Simulation summary

compound & theory & remark & result \\
\hline
Mo(C$_{6}$H$_{6}$) adsorbed on the Mo (321) facet & rev-vdW-DF2 & - & net Bader charge of the adsorbate -1.21 e; work function shift on adsorption at 1 adsorbate per 1.11 nm² -0.55 eV; maximum harmonic vibrational wavenumber of the adsorbate 3070 1/cm \\
RuHCl(CO)3 adsorbed on Ru(0001) & rev-vdW-DF2 & a ligand is bound by another atom than usual; some starts fell apart, so it may be short-lived & net Bader charge of the adsorbate -1.18 e; work function shift on adsorption at 1 adsorbate per 1.02 nm² 0.38 eV; maximum harmonic vibrational wavenumber of the adsorbate 2019 1/cm \\